With DFT (LDA), we obtain for RhCu2Zn3 [P4/mmm, #123] (remark: doubtful: it includes the strain energy of another functional's geometry) an energy of formation of -0.20 eV per atom.
With mBJ, we obtain for Sr2PtSe [R-3m] a mean electron mass of 0.30 electron masses.
With DFT (PBEsol), we obtain for Cd2Zn3Te5 [R3m] a hole mass (harmonic mean over directions) of 0.209 m_e, a shear modulus (Hill average) of 18.60 GPa, a Young's modulus (Hill average) of 49.12 GPa, an elastic constant C11 of 70.75 GPa and an elastic constant C12 of 33.76 GPa.
Calculations on CsRbGeBr4 [I4mm] with evGW0@r2SCAN yield a calculated band gap of 2.45 eV.
Calculations on NaPt2Se3 [R-3m, #166] with DFT (PBEsol) yield a bulk modulus of 35 GPa.
Calculations on Al5N2P2As [R3m, #160] (uniaxial strain ∥ [1-100]: -1%) with DFT (r2SCAN) yield a volume of 16.5 Å³ per atom.
Calculations on Al2SnSe [I-42d, #122] (ε_biax = +1% in the (110) plane) with DFT (r2SCAN) yield a calculated smallest direct gap of 1.308 eV.
With rev-vdW-DF2, we obtain for Lu3AuO6 [P-1, #2] (remark: doubtful) a hole mass (harmonic mean over directions) of 1.689 m_e.
Calculations on InAl5Sb6 [P3m1, #156] with hybrid DFT (HSE06) yield a volume of 30.3 Å³ per atom.
Calculations on Ba2ErPO6 [Fm-3m, #225] with DFT (r2SCAN) yield a largest spin moment on one atom of 2.840 μB.
With PET-MAD-S 1.6 (machine-learned potential), we obtain for Ca2MgAl3 [R-3m, #166] a shear modulus (Hill average) of 33.67 GPa, a Young's modulus (Hill average) of 80.85 GPa, an elastic constant C11 of 88.48 GPa, an elastic constant C12 of 23.27 GPa, an elastic constant C13 of 21.12 GPa and an elastic constant C33 of 97.45 GPa.
With PET-OMAD-S (machine-learned potential), we obtain for Mg4Au4AlGa3 [P-43m, #215] a bulk modulus of 73 GPa.